DFT results

[PBEsol+D3] triclinic CaAl3Ge [P1, No. 1]: density of states within about 0.4 eV of the Fermi energy = 0.418 states/eV per atom
[DFT (LDA)] orthorhombic Cu2ZnSnSe2Te2 [Fmm2, No. 42], Co dopant on a Cu site (CoCu), 1 out of 8 (remark: doubtful: the run may have ended in a false, metastable or unconverged electronic or spin state): density of states within about 0.4 eV of the Fermi energy = 0.359 states/eV per atom, total magnetic moment per cell = 0.000 Bohr magnetons, maximum spin magnetic moment on a single atom = 0.000 Bohr magnetons